When MnAu4Zn2 (space group I4/mmm, tetragonal) is calculated with r2SCAN, the magnetic moment is 0.00 Bohr magnetons per atom.
We ran r2SCAN on ordered Ta0.25Nb0.75W (space group Pmmm, orthorhombic) and found that its mean Bader effective charge Q_B of Ta is 0.66 e, its mean Bader effective charge Q_B of Nb is 0.69 e and its mean Bader effective charge Q_B of W is -0.68 e.
We ran r2SCAN on Ca2Zn (space group I4/mmm, tetragonal) and found that its G-modulus is 18.2 GPa, its modulus of elasticity is 44.5 GPa, its ν is 0.22, its density ρ is 2.66 g/cc, its bulk modulus B is 26.5 GPa and its universal anisotropic index is 0.12.
When Ca2BeMnO5 (space group Cmc2_1, orthorhombic) is calculated with r²SCAN+U, the convex hull distance ΔE_hull is 66 meV per atom and the density ρ is 3.88 g/cc.